Formula & System & Functional & Remark & Reverse activation barrier from the separately adsorbed products [eV] \\
\hline
SiH3Cl* → SiH3* + Cl* on the Ni-terminated δ-Ni2Si(100) surface (b < a < c setting) with 13.4 Si/nm² preadsorbed & lateral cell area: 1.05 nm² & r2SCAN+rVV10//rev-vdW-DF2 & the same calculation in rev-vdW-DF2 missed its lab check on clean surfaces' barriers; the surface itself rearranges & 2.45 \\
surface reaction Si3H8* → SiH3SiHSiH3* + H* on the silicon-terminated (111) face of C54-phase TiSi2 at an initial N(CH3)2 coverage of 3.7 per nm² & lateral cell area: 1.36 nm² & r2SCAN+rVV10//rev-vdW-DF2 & the same calculation in rev-vdW-DF2 missed its lab check on clean surfaces' barriers; the surface itself rearranges; the layer rearranges into a higher form than its reference, and a lower one may exist & 0.51 \\